Simulation summary

r²SCAN + SOC run on TaFe₂Ru [P4mm] finished: magnetocrystalline anisotropy K = -1.91 MJ/m³, anisotropy energy E_ani = -0.33 meV per magnetic atom
r²SCAN + SOC run on ZrFeCoSn [F-43m] finished: magnetocrystalline anisotropy K = -0.36 MJ/m³, anisotropy energy E_ani = -0.071 meV per magnetic atom
r²SCAN + SOC run on Hf₃Co₂ [C2/m] finished: magnetocrystalline anisotropy K = 0.45 MJ/m³, anisotropy energy E_ani = 0.12 meV per magnetic atom
r²SCAN + SOC run on Rb2CrBr2Cl2 [Cmce] finished: magnetocrystalline anisotropy K = 0.0001 MJ/m³, anisotropy energy E_ani = 0.0001 meV per magnetic atom
r²SCAN + SOC run on YCoNi [Imma] finished: magnetocrystalline anisotropy K = 0.26 MJ/m³, anisotropy energy E_ani = 0.073 meV per magnetic atom
r²SCAN + SOC run on Fe₃Co [Cmmm] finished: magnetocrystalline anisotropy K = 0.18 MJ/m³, anisotropy energy E_ani = 0.013 meV per magnetic atom, magnetocrystalline anisotropy field μ₀H_A = 0.18 T, magnetic hardness parameter κ = 0.19, theoretical limit of the magnetic energy product (BH)_max = 340 kJ/m³
r²SCAN + SOC run on Ti₂Fe₂CoPtAl₂ [P4̄m2] finished: magnetocrystalline anisotropy K = 0.0030 MJ/m³, anisotropy energy E_ani = 0.0006 meV per magnetic atom
r²SCAN + SOC run on FeSn [Pmma] finished: magnetocrystalline anisotropy K = 0.58 MJ/m³, anisotropy energy E_ani = 0.13 meV per magnetic atom, magnetocrystalline anisotropy field μ₀H_A = 1.8 T, magnetic hardness parameter κ = 1.06, theoretical limit of the magnetic energy product (BH)_max = 128 kJ/m³
r²SCAN + SOC run on HfFe₃Co₈Ga₄ [R3̄m] finished: magnetocrystalline anisotropy K = 0.17 MJ/m³, anisotropy energy E_ani = 0.018 meV per magnetic atom, magnetocrystalline anisotropy field μ₀H_A = 0.41 T, magnetic hardness parameter κ = 0.45, theoretical limit of the magnetic energy product (BH)_max = 196 kJ/m³
r²SCAN + SOC run on Mg₂FeCoGe₂ [Ibam] finished: magnetocrystalline anisotropy K = 0.65 MJ/m³, anisotropy energy E_ani = 0.20 meV per magnetic atom
r²SCAN + SOC run on Zr₃Mn₂Pd [P4/mmm] finished: magnetocrystalline anisotropy K = 0.51 MJ/m³, anisotropy energy E_ani = 0.18 meV per magnetic atom, magnetocrystalline anisotropy field μ₀H_A = 2.7 T, magnetic hardness parameter κ = 1.71, theoretical limit of the magnetic energy product (BH)_max = 43 kJ/m³
r²SCAN + SOC run on Co₇As₄ [Amm2] finished: magnetocrystalline anisotropy K = 0.0072 MJ/m³, anisotropy energy E_ani = 0.0015 meV per magnetic atom